Simulation summary

r2SCAN meta-GGA predicts that a Ga atom (bonded to 4 O; to 5 O without the defect; 2.19 Å from the defect) at an O vacancy (charge +2; the missing O was bonded to 2 In, 1 Ga and 1 Zn; nearest metals Ga at 2.2 Å, Zn at 2.4 Å, In at 2.4 Å, In at 3.0 Å and Zn at 3.4 Å) in amorphous InGaZnO4 (remark: not checked against measurements; a learned potential made the glass; without the cell's charged background, about 0.2 eV higher per unit of positive charge; with the core hole its sign may differ) has a Ga 1s binding energy shift in the initial-state approximation, relative to the Ga mean in the pristine film of 0.15 eV and an initial-state contribution to the Ga 1s binding energy shift, referenced to the same atom with no defect present of 0.33 eV.